Task: estimate the r2SCAN on r2SCAN+rVV10 geometries result for a surface Ru atom (bonded to O and 9 Ru, and to C and Cr of the adsorbate; 1.0 Å below the adsorbate-free surface's top heavy atom; one of 2 alike) beside reacted Cr(CO)6 (split into C5CrO5 (on Ru) and CO (on Ru)) on Ru(0001) with one hcp-bound O atom per four top-layer Ru atoms (2×2 periodicity) (adsorbed at a surface density of 0.99 × 10¹⁴ per cm²) (remark: other products may be lower).
Answer: Bader charge of Ru (ground state) 0.22 e and Bader charge of Ru (with the core hole, counting its charge) -0.09 e